r2SCAN gives a NiAs-type NiSe(0001) slab (top layer half a layer of Se, then Ni, from the bulk band edges) an electron affinity of 5.27 eV.

HSE06 predicts that a ZrHf2Mg3N6(10-1) slab [C2/m, #12] (top layer ZrHf2Mg3N6, then ZrHf2Mg3N6, from the bulk band edges) has an electron affinity of 2.58 eV.